- InGa2AlO6 (R3), -3% uniaxial strain along [11-20], other dimensions held: MACE-MPA-0+D3(BJ) (machine-learned potential) strain energy 10.82 meV per atom, uniaxial stress σ (positive in tension) -11.63 GPa